When Mo interstitial in a-Zr2Al2O7 (q = +1 e, Fermi level in mid-gap, arithmetic mean over the global-minimum sites of the cells) is calculated with r2SCAN+rVV10 on r2SCAN geometries (remark: not checked against measurements; a learned potential made the glass), the formation energy with μ_Mo = E(bulk Mo) is 2.27 eV and the solution energy relative to a free Mo atom is -3.71 eV.

When Ru(CH3C(CH2)C(CH2)CH2)(CO)3 adsorbed on Ru/Si-terminated CsCl-type RuSi(110) is calculated with RPBE//rev-vdW-DF2 (remark: the same calculation in rev-vdW-DF2 missed its lab check), the ΔE_form (ref. Ru(s), CH4(g), H2O(g), H2(g)) is 13.10 eV.

We ran a mean-field microkinetic model on optB88-vdW//rev-vdW-DF2 (worse than guessing on published processes) on thermal ALD of Ru on Ru(0001) from Ru(MeCp)2, then NH3, then H2 (doses: 10 Pa for 2 s then 100 Pa for 10 s then 100 Pa for 10 s, with 5 s purges) (remark: this model missed its lab check; the model has no sink for the precursor's carbon, so any that stays limits growth; no growth of Ru, with solid C favoured; that may be false, as this functional puts deposition too far uphill) and found that its net Ru GPC at 100 °C is 0.00 atoms/nm², its net Ru GPC at 200 °C is 0.00 atoms/nm² and its net Ru GPC at 300 °C is 0.00 atoms/nm².

We ran r2SCAN+rVV10//rev-vdW-DF2 on the reaction TiF4(g) + 3/2 Si2Cl6(g) + 9/2 H2(g) → TiSi2(s) + SiF4(g) + 9 HCl(g) (remark: this method missed its lab check, putting depositions too far uphill) and found that its ZPE-uncorrected reaction energy (electronic energies only) is 5.75 eV, its reaction Gibbs energy at 200 °C with all gaseous species at partial pressures of 1 bar is 3.72 eV, its reaction Gibbs energy at 300 °C with all gaseous species at partial pressures of 1 bar is 3.31 eV and its reaction Gibbs energy at 400 °C with all gaseous species at partial pressures of 1 bar is 2.89 eV.

When an O atom (of a hydroxyl; neighbours Zn at 1.97 Å (which has 4 O), Ga at 2.21 Å (5 O), In at 2.25 Å (6 O); H at 0.968 Å; 0.97 Å from the defect) at interstitial H (charge +1; as a hydroxyl; nearest metals Zn at 2.5 Å, Ga at 2.7 Å, In at 2.8 Å, Zn at 2.9 Å and Zn at 3.0 Å) in amorphous InGaZnO4 with a low mass density of 5.53 g cm⁻³ is calculated with r2SCAN meta-GGA (remark: such values missed their lab check; a learned potential made the glass), the electric quadrupole coupling constant C_Q of the O-17 nucleus is -6.70 MHz and the electric-field-gradient (EFG) asymmetry η is 0.29.

When EtOH adsorbed on Si(100)-(2×1), with one NH2 and one H on each dimer, and every NH2 on the same side of the row (associative (non-dissociative) adsorption at 0.85 nm⁻²) is calculated with ωB97M-V//r2SCAN+rVV10 (remark: not checked against measurements), the E_ads (negative for stable adsorption) is -0.63 eV.

When BCl3 adsorbed on hydroxylated m-HfO2(001), 7.6 bridging OH nm⁻² (associative (non-dissociative) adsorption at 0.95 nm⁻²) is calculated with r2SCAN+rVV10, the net atoms-in-molecules (Bader) charge on the adsorbate is 0.06 e and the vacuum energy level shift on adsorption is 0.66 eV.

We ran B2GP-PLYP-D3(BJ)//ωB97X-D3(BJ) on the gas-phase ion-pair formation e⁻ + AsMe2(NCO) → AsMe2⁺ + NCO⁻ + e⁻ (remark: not checked against measurements) and found that its thermodynamic threshold energy at 0 K is 7.84 eV.